LiB in P6_3/mmc (r2SCAN lattice parameters and atomic positions) was studied in DFT (r2SCAN) (remark: the lattice has imaginary phonons at 295 K in one or more functionals), where its ρλ along the a axis at constant λ equals 61.8 ×10⁻¹⁶ Ω m², its ρ₀λ product along c (constant mean free path approximation) equals 7.23 ×10⁻¹⁶ Ω m² and its product of bulk resistivity and electron mean free path ρ0λ (constant λ, conductivity averaged over directions) equals 17.6 ×10⁻¹⁶ Ω m².

Within HSE06 on r2SCAN geometries, an O atom (neighbours Ga at 1.86 Å (which has 3 O), Ga at 2.08 Å (6 O), In at 2.16 Å (4 O), In at 2.32 Å (6 O); 3.22 Å from the defect) at an O vacancy holding one H (charge 0; as H on metal; the missing O was bonded to 1 In, 2 Ga and 1 Zn; nearest metals In at 1.8 Å, Ga at 2.0 Å, Zn at 2.2 Å, Ga at 2.5 Å and Ga at 3.5 Å) in non-crystalline In–Ga–Zn oxide with [In]:[Ga]:[Zn] = 3:2:1 (remark: not checked against measurements; a learned potential made the glass; it may ionize in a larger cell; this form is never the stable one in HSE06) is found to have a one-third of the trace of the ¹⁷O hyperfine tensor of -47.2 MHz, a smallest-magnitude ¹⁷O A-tensor principal component of -36.4 MHz, a ¹⁷O hyperfine principal value (intermediate in magnitude) of -36.8 MHz and a largest-magnitude principal value of the ¹⁷O hyperfine tensor of -68.2 MHz.

One Kr atom in ZrO2 (amorphous) (most stable location in one simulation box, center-to-nearest-atom distance in undisturbed glass: 2.26 Å, shortest contact: Kr···O 2.53 Å) was studied in rev-vdW-DF2 on r2SCAN+rVV10 geometries (remark: not checked against measurements; a learned potential made the glass; bonds of the glass change), where its binding energy of the dissolved species in the host (free gas as zero, negative if bound) equals 2.00 eV.

the gas-phase dissociation GeH2(iPr) → GeH(iPr) + H was studied in B2GP-PLYP-D3(BJ)//ωB97X-D3(BJ) (remark: not checked against measurements), where its bond cleavage energy at 0 K equals 2.36 eV.

Within DD-RSH-CAM, magnesium in an interstitial position in sinoite (Si2ON2) (remark: a lower state may be missing; the carriers may be the host's own; the host's gap may be too wide; this method missed its lab check) is found to have a charge-state transition level (0/2+) referenced to the VBM of 5.50 eV and a charge-state transition level (0/2+) under the CBM of 2.61 eV.

Within r2SCAN+rVV10, wurtzite GaN with Si on 18.8% of the cation sites and compensating vacancies on 6.25% of the cation sites (stress-free, one quasi-random Ga36Si9N48 cell) is found to have a mean Born effective charge of Ga, ⊥ c of 2.65 e, an average cc component of the Born effective charge tensor of Ga of 2.79 e, a mean Born effective charge of Si, ⊥ c of 3.15 e, an average cc component of the Born effective charge tensor of Si of 3.18 e, a mean Born effective charge of N, ⊥ c of -2.58 e and an average cc component of the Born effective charge tensor of N of -2.69 e.

Within r2SCAN+rVV10, the reaction CoCp2 → Co(C5H5)* + C5H5* (CoCp2 = bis(cyclopentadienyl)cobalt) at a full inhibitor layer of acetylacetone (enol) (bound by Hacac → C5H7O2* + ½ H2; 2.7 per nm²) on clean (111) facet of Cu (1.48 nm² of surface per supercell) (remark: not checked against measurements; a spectator ligand has slipped on or left its metal; from a constrained structure, not a true saddle; the inhibitors move aside, over an unknown barrier) is found to have an apparent activation energy relative to the separated reactants of 0.66 eV, a reaction barrier from the adsorbed state of 1.38 eV and an increase in TS energy caused by the inhibitor, relative to the uninhibited surface, each at its best site of 0.51 eV.

Within ωB97M-V//ωB97X-D3(BJ), the gas-phase silylation reaction GeCl4 + Si2H6 → GeCl3SiH3 + SiH3Cl (remark: not checked against measurements) is found to have a reaction enthalpy ΔHr (298 K) of -56.6 kJ/mol, a reaction free energy ΔG at 100 °C and 1 bar of -62.6 kJ/mol, a reaction free energy ΔG at 200 °C and 1 bar of -63.6 kJ/mol, a reaction free energy ΔG at 300 °C and 1 bar of -64.4 kJ/mol and a reaction free energy ΔG at 400 °C and 1 bar of -65.1 kJ/mol.

Within r2SCAN+rVV10//rev-vdW-DF2, the step CH3OH* + F* → CH3O* + HF* on Mo(110) with a preadsorbed F coverage of 10.7 nm⁻² (slab area 1.12 × 10⁻¹⁴ cm² per cell) (remark: the same calculation in rev-vdW-DF2 missed its lab check on clean surfaces' barriers; the layer rearranges into a lower form than its reference; the layer rearranges into a higher form than its reference, and a lower one may exist; the layer has a lower arrangement that the search missed) is found to have an Ea relative to separately adsorbed reactants of 0.61 eV.

Within r2SCAN molecular dynamics, the recoil ejection of F from the surface of Si0.5Ge0.5(100)-(2×1), with one H on each dimer atom, then modified (H replaced by F: 0.8 per nm²) (T = 0 K, cell area A = 1.22 nm², E_recoil = 6.773 eV, outward and ⊥ surface, F bound to 1 surface Si, height −0.06 Å relative to the topmost atom, single trajectory) is found to have a normal component of the F kinetic energy after 6.77 fs of 5.24 eV, a normal component of the F kinetic energy after 14.83 fs of 3.43 eV, a normal component of the F kinetic energy after 23.83 fs of 2.23 eV, a normal component of the F kinetic energy after 35.83 fs of 1.45 eV, a normal component of the F kinetic energy after 49.33 fs of 1.09 eV and a normal component of the F kinetic energy after 64.33 fs of 0.91 eV.

hydrolysis of the Ga–N bond in the GaN cluster model GaCl2(H2O)-NH2 by H2O in aqueous solution (3 extra explicit H2O, pure water, hydrolysis reaction) was studied in ωB97M-V/SMD//B3LYP-D4 (remark: this method missed its lab check; the metal has fewer neighbors than in many solids, so may react far more easily than its film; the metal may hold too few waters; ωB97M-V's barriers on metals are below measured ones), where its contribution of the gas-phase electronic energy to Δ‡G at T = 25 °C equals -50.3 kJ/mol, its implicit solvation contribution to the free energy barrier at 25 °C equals 59.7 kJ/mol, its ΔZPVE term in ΔG‡ (25 °C) equals -0.3 kJ/mol, its thermal enthalpy contribution to ΔG‡ at 25 °C equals 2.6 kJ/mol and its −TΔS‡ at 25 °C equals 37.6 kJ/mol.

Within rev-vdW-DF2, a layer of adsorbed AlF on the Al-terminated γ-TiAl(110) slab (slab area 1.37 × 10⁻¹⁴ cm² per cell) (remark: lies above a mixture of thinner and denser layers in rev-vdW-DF2) is found to have a WF at 6.6 per nm² of 4.96 eV and a q_Bader per adsorbate (average, 6.6 nm⁻²) of -0.19 e.